DFT results

LAK on r2SCAN geometries gives heavily doped InAs (F-43m) with 1.56% substitution of As by S ([S] = 2.8×10²⁰ cm⁻³) (ordered neutral dopants, r2SCAN+rVV10 lattice parameters of the pristine host, spin-orbit coupling neglected) (remark: not checked against measurements) a number of free electrons per dopant of 1.
r²SCAN gives In2O3 (Ia-3) doped with fluorine to 9.5×10²⁰ cm⁻³ (2.08% of the oxygen sites) (non-SOC calculation, ordered array of neutral impurities, host at its undoped r2SCAN lattice constants) (remark: not checked against measurements) a number of free electrons per dopant of 1.
r²SCAN gives antimony-doped 4H-SiC (P6_3mc) containing 1.0×10²¹ cm⁻³ of substitutional Sb_Si (2.08% of that sublattice) (charge-neutral periodic doping, hexagonal site bonded to 4 carbon atoms, cell fixed to the undoped r2SCAN lattice, dopant site symmetry 3m, no spin-orbit interaction) (remark: not checked against measurements; another form is close in energy, and other methods may prefer it) a number of free electrons per dopant of 1.
TASK on r2SCAN geometries gives 3C-SiC (F-43m) containing 1.5×10²¹ cm⁻³ of substitutional Te_Si (3.12% of the Si sublattice) (regular array of uncharged dopant atoms, r2SCAN-optimized cell of the undoped host, site point group -43m, spin-orbit effects omitted) (remark: not checked against measurements; another form is close in energy, and other methods may prefer it) a number of free electrons per dopant of 2.
TASK on r2SCAN geometries gives Si3Ge:As (P-4m2, [As] = 2.5×10²⁰ cm⁻³, 2.08% of Ge sites) (atomically ordered alloy, neutral dopants on a regular lattice, r2SCAN cell of the dopant-free crystal, SOC off) (remark: not checked against measurements) a number of free electrons per dopant of 1.
HSE06 on r2SCAN geometries predicts that monoclinic β-Ga2O3 (C2/m) with 1.67% of the O atoms replaced by F (9.5×10²⁰ cm⁻³) (charge-neutral periodic doping, site bonded to 3 gallium atoms (1 tetrahedral), cell fixed to the undoped r2SCAN lattice, dopant site symmetry m, no spin-orbit interaction) (remark: not checked against measurements; another form is close in energy, and other methods may prefer it) has a number of free electrons per dopant of 1.
LAK on r2SCAN geometries predicts that arsenic-doped 4H-SiC (P6_3mc) containing 1.0×10²¹ cm⁻³ of substitutional As_C (2.08% of that sublattice) (charge-neutral periodic doping, hexagonal site bonded to 4 silicon atoms, cell fixed to the undoped r2SCAN lattice, dopant site symmetry 3m, no spin-orbit interaction) (remark: not checked against measurements; another form is close in energy, and other methods may prefer it) has a number of free electrons per dopant of 1.
r²SCAN gives heavily doped InGaZnO4 (R3m) in which 1.4×10²¹ hafnium atoms per cm³ replace 11.1% of the zinc atoms (ordered uncharged dopants in a crystal with separate gallium and zinc layers, r2SCAN-optimized lattice of the undoped material, spin-orbit effects ignored) (remark: not checked against measurements) a number of free electrons per dopant of 2.
TASK on r2SCAN geometries gives bulk SnO2 (P42/mnm) in which H substitutes for 3.12 mol% of the O (dopant density 1.7×10²¹ cm⁻³) (non-SOC calculation, ordered array of neutral impurities, host at its undoped r2SCAN lattice constants) (remark: not checked against measurements) a number of free electrons per dopant of 1.
r²SCAN gives InP (F-43m) with Sn on 6.25% of the In sites (1.2×10²¹ cm⁻³) (periodic array of neutral dopants, at the undoped r2SCAN+rVV10 lattice, no spin-orbit coupling) (remark: not checked against measurements; one dopant per cell can't show mixed charge states) a number of free electrons per dopant of 1.
LAK on r2SCAN geometries predicts that Ta-substituted SnO2 (P42/mnm, 3.12% of the Sn sublattice, dopant concentration 8.6×10²⁰ cm⁻³) (non-SOC calculation, ordered array of neutral impurities, host at its undoped r2SCAN lattice constants) (remark: not checked against measurements) has a number of free electrons per dopant of 1.
LAK on r2SCAN geometries predicts that As-doped 4H-SiC (P6₃mc, 0.781% of Si sites substituted, 3.8×10²⁰ cm⁻³) (neutral impurity under periodic boundary conditions, cubic-like (k) site surrounded by 4 C, site-symmetry group 3m, cell held at the undoped r2SCAN lattice, without spin-orbit coupling) (remark: not checked against measurements; another form is close in energy, and other methods may prefer it) has a number of free electrons per dopant of 1.
HSE06 on r2SCAN geometries gives germanium (space group Fd-3m) with a substitutional antimony concentration of 1.4×10²¹ atoms/cm³ (3.12 at.%) (neutral dopants in a periodic supercell, undoped r2SCAN lattice parameters, without SOC, CBM taken at L) (remark: not checked against measurements) a number of free electrons per dopant of 1.
LAK on r2SCAN geometries predicts that heavily doped InAs (F-43m) with 1.56% substitution of In by Ge ([Ge] = 2.8×10²⁰ cm⁻³) (ordered neutral dopants, r2SCAN+rVV10 lattice parameters of the pristine host, spin-orbit coupling neglected) (remark: not checked against measurements) has a number of free electrons per dopant of 1.
LAK on r2SCAN geometries gives 3C-SiC (F-43m) with Te on 3.7% of the Si sites (1.8×10²¹ cm⁻³) (periodic array of neutral dopants, at the undoped r2SCAN lattice, site symmetry -43m, no spin-orbit coupling) (remark: not checked against measurements; another form is close in energy, and other methods may prefer it) a number of free electrons per dopant of 2.
TASK on r2SCAN geometries gives Si3Ge:Bi (P-4m2, [Bi] = 7.5×10²⁰ cm⁻³, 2.08% of Si sites) (ordered alloy, periodic array of neutral dopants, site beside 2 Si and 2 Ge, at the undoped r2SCAN lattice, site symmetry mm2, no spin-orbit coupling) (remark: not checked against measurements; another form is close in energy, and other methods may prefer it) a number of free electrons per dopant of 1.
LAK on r2SCAN geometries gives bulk SnO2 (P42/mnm) in which Cl substitutes for 2.08 mol% of the O (dopant density 1.1×10²¹ cm⁻³) (ordered uncharged dopants of point symmetry mm2, r2SCAN-optimized lattice of the undoped material, spin-orbit effects ignored) (remark: not checked against measurements; another form is close in energy, and other methods may prefer it) a number of free electrons per dopant of 1.
r²SCAN predicts that Se-doped GaN (P63mc, 1.39% of N sites substituted, 6.1×10²⁰ cm⁻³) (non-SOC calculation, ordered array of neutral impurities, host at its undoped r2SCAN lattice constants) (remark: not checked against measurements) has a number of free electrons per dopant of 1.
LAK on r2SCAN geometries gives heavily doped InGaZnO4 (R3m) in which 1.4×10²¹ germanium atoms per cm³ replace 11.1% of the gallium atoms (ordered uncharged dopants in a crystal with separate gallium and zinc layers, r2SCAN-optimized lattice of the undoped material, spin-orbit effects ignored) (remark: not checked against measurements) a number of free electrons per dopant of 1.
LAK on r2SCAN geometries gives 3C-SiC (space group F-43m) with 0.926% of the Si atoms replaced by Bi (4.5×10²⁰ cm⁻³) (non-SOC calculation, ordered array of neutral impurities, host at its undoped r2SCAN lattice constants) (remark: not checked against measurements) a number of free electrons per dopant of 1.
r²SCAN predicts that diamond-structure Si (Fd-3m) in which Sb replaces 1.56% of the atoms (N_Sb = 7.7×10²⁰ cm⁻³) (non-SOC calculation, ordered array of neutral impurities, host at its undoped r2SCAN lattice constants) (remark: not checked against measurements) has a number of free electrons per dopant of 1.
LAK on r2SCAN geometries gives heavily doped SiGe (F-43m) with 0.926% substitution of Ge by Sb ([Sb] = 2.2×10²⁰ cm⁻³) (atomically ordered alloy, neutral dopants on a regular lattice, r2SCAN cell of the dopant-free crystal, SOC off) (remark: not checked against measurements) a number of free electrons per dopant of 1.
r²SCAN predicts that 3C-SiC (F-43m) containing 1.5×10²¹ cm⁻³ of substitutional As_Si (3.12% of the Si sublattice) (non-SOC calculation, ordered array of neutral impurities, host at its undoped r2SCAN lattice constants) (remark: not checked against measurements) has a number of free electrons per dopant of 1.
TASK on r2SCAN geometries predicts that phosphorus-doped 4H-SiC (P6_3mc) containing 3.0×10²¹ cm⁻³ of substitutional P_Si (6.25% of that sublattice) (neutral impurity under periodic boundary conditions, cubic-like (k) site surrounded by 4 C, site-symmetry group 3m, cell held at the undoped r2SCAN lattice, without spin-orbit coupling) (remark: not checked against measurements; another form is close in energy, and other methods may prefer it) has a number of free electrons per dopant of 1.